Simulation summary

Within transition-state theory on optB88-vdW//r²SCAN+rVV10 (no better than guessing on published processes), the initial uptake of tetrakis(dimethylamido)hafnium after the inhibitor (dimethylamino)trimethylsilane (100 Pa; a layer with a one-molecule gap in each cell wherever it stays) on bare Pt(111) versus amorphous HfO2 with 6.7 OH per nm² (precursor at 10 Pa) (remark: r2SCAN+rVV10 missed its lab check on sticking probabilities; first steps on ideal surfaces, not a film's selectivity; one patch of a glass that a learned potential made; this approach missed its lab check on selectivity; uptake on HfO2 is rough; uptake on Pt(111) may be too high) is found to have a log10 of the uptake rate on Pt(111) over that on HfO2 (150 °C) of 0.0 and a log10 of the uptake rate on Pt(111) over that on HfO2 (250 °C) of 0.1.